## monoclinic HfO2 (#14), aluminum–aluminum defect pair (Al_Hf–Al_Hf), charge -1, spin 1/2, about C1 symmetry, nucleus: O with 1 Al at 1.92 Å and 1 Hf at 2.18 Å, with the most spin
r2SCAN on HSE06 geometries results
remark: this charge is never the stable one; in a test radical the isotropic part was over 25% off the all-electron value
isotropic hyperfine parameter a for ¹⁷O: -98.4 MHz
axial component of the ¹⁷O hyperfine tensor, (A∥ − A_iso)/2: -106 MHz

## sapphire (Al2O3), silicon–silicon defect pair (Si_Al–Si_Al), charge +1, spin 1/2, about C1 symmetry, nucleus: O with 1 Si at 1.73 Å and 3 Al at 1.89 to 2.07 Å, 1.73 Å from the atom with the most spin
hybrid DFT (HSE06) results
remark: this charge is never the stable one
isotropic hyperfine parameter a for ¹⁷O: -92.8 MHz
axial component of the ¹⁷O hyperfine tensor, (A∥ − A_iso)/2: -8.06 MHz
Voronoi spin population of the atom: 0.053 electrons
Ns↑ − Ns↓ in the atom's PAW sphere: 0.010 electrons
atomic p spin population ρp (PAW sphere): 0.034 electrons

## baddeleyite (ZrO2), chlorine–niobium defect pair (Cl_O–Nb_Zr), charge -1, spin 1/2, on the O site with 3 Zr at a mean 2.09 Å, about C1 symmetry, nucleus: O with 3 Zr at 2.12 to 2.18 Å and 1 Nb at 2.20 Å, 2.2 Å from the atom with the most spin
DD-PBE0 on HSE06 geometries results
isotropic hyperfine parameter a for ¹⁷O: -0.92 MHz
axial component of the ¹⁷O hyperfine tensor, (A∥ − A_iso)/2: -4.85 MHz
CQ(¹⁷O): -0.56 MHz
Voronoi spin population of the atom: 0.043 electrons

## A-La2O3, aluminum–vacancy defect pair (Al_La–V_O), charge -2, spin 1, on the O site with 4 La at a mean 2.39 Å, about C1 symmetry, nucleus: O with 4 La at 2.32 to 2.43 Å, 4.65 Å from the atom with the most spin, mean of 2 alike
hybrid DFT (HSE06) results
remark: the ground state is unsure; probably depends on the cell's size
isotropic hyperfine parameter a for ¹⁷O: -1.28 MHz
axial component of the ¹⁷O hyperfine tensor, (A∥ − A_iso)/2: -1.99 MHz
CQ(¹⁷O): 1.05 MHz
nuclear quadrupole coupling asymmetry η: 0.71
Voronoi spin population of the atom: 0.080 electrons
atomic p spin population ρp (PAW sphere): 0.015 electrons

## hafnon (HfSiO4), boron–nitrogen defect pair (B_Si–N_O), charge -1, spin 1/2, about Cs symmetry, nucleus: O with 1 Si at 1.62 Å and 2 Hf at 2.11 to 2.25 Å, 2.86 Å from the atom with the most spin, mean of 2 alike
hybrid DFT (HSE06) results
isotropic hyperfine parameter a for ¹⁷O: -2.20 MHz
axial component of the ¹⁷O hyperfine tensor, (A∥ − A_iso)/2: -1.44 MHz
Voronoi spin population of the atom: 0.007 electrons
atomic p spin population ρp (PAW sphere): 0.005 electrons

## beta-Ga2O3, calcium-on-gallium substitution (Ca_Ga), charge 0, spin 1/2, on the Ga site with 6 O at a mean 2.00 Å, about C1 symmetry, nucleus: O with 2 Ga at 1.91 to 2.07 Å and 1 Ca at 2.32 Å, with the most spin
DD-PBE0 on HSE06 geometries results
isotropic hyperfine parameter a for ¹⁷O: -56.0 MHz
axial component of the ¹⁷O hyperfine tensor, (A∥ − A_iso)/2: -128 MHz
CQ(¹⁷O): -14.5 MHz
Voronoi spin population of the atom: 0.868 electrons

## ordered Hf0.5Zr0.5O2 (#7), silver-on-hafnium substitution (Ag_Hf), polar orthorhombic phase, Hf and Zr in alternate (001) planes, charge -2, spin 1/2, about C1 symmetry, nucleus: O with 2 Zr at 2.11 to 2.29 Å and 2 Hf at 2.15 to 2.24 Å, 4.5 Å from the atom with the most spin
r2SCAN on HSE06 geometries results
remark: in a test radical the isotropic part was over 25% off the all-electron value
isotropic hyperfine parameter a for ¹⁷O: -4.83 MHz
axial component of the ¹⁷O hyperfine tensor, (A∥ − A_iso)/2: -2.31 MHz

## α-quartz SiO2 (P3221), S on O's site next to Zr on Si's site, charge +3, spin 1/2, about C1 symmetry, nucleus: O with 2 Si at 1.59 to 1.64 Å, 3.88 Å from the atom with the most spin
DD-PBE0 on HSE06 geometries results
isotropic hyperfine parameter a for ¹⁷O: -2.69 MHz
axial component of the ¹⁷O hyperfine tensor, (A∥ − A_iso)/2: -0.59 MHz
CQ(¹⁷O): -5.78 MHz
Voronoi spin population of the atom: 0.003 electrons

## MgO, sodium–sodium defect pair (Na_Mg–Na_Mg), charge 0, spin 1, about D2h symmetry, nucleus: O with 6 Mg at 2.11 to 2.20 Å, 2.65 Å from the atom with the most spin, mean of 2 alike
PBEsol on HSE06 geometries results
remark: HSE06, which gave the structure, may spread the hole too far; not a gapped ground state in this method
isotropic hyperfine parameter a for ¹⁷O: -4.44 MHz
axial component of the ¹⁷O hyperfine tensor, (A∥ − A_iso)/2: -10.1 MHz
CQ(¹⁷O): -1.94 MHz
Voronoi spin population of the atom: 0.142 electrons

## tetragonal rutile SnO2, indium–indium defect pair (In_Sn–In_Sn), charge 0, spin 1, about Cs symmetry, nucleus: O with 2 Sn at 2.16 to 2.18 Å and 1 In at 2.30 Å, 3.33 Å from the atom with the most spin
r2SCAN on HSE06 geometries results
remark: in a test radical the isotropic part was over 25% off the all-electron value
isotropic hyperfine parameter a for ¹⁷O: -42.2 MHz
axial component of the ¹⁷O hyperfine tensor, (A∥ − A_iso)/2: -53.8 MHz

## tetragonal GeO2, nitrogen–silicon defect pair (N_O–Si_Ge), charge 0, spin 1/2, about C2v symmetry, nucleus: O with 3 Ge at 1.89 to 1.90 Å, 2.51 Å from the atom with the most spin
r2SCAN on HSE06 geometries results
remark: in a test radical the isotropic part was over 25% off the all-electron value
isotropic hyperfine parameter a for ¹⁷O: 5.95 MHz
axial component of the ¹⁷O hyperfine tensor, (A∥ − A_iso)/2: -1.42 MHz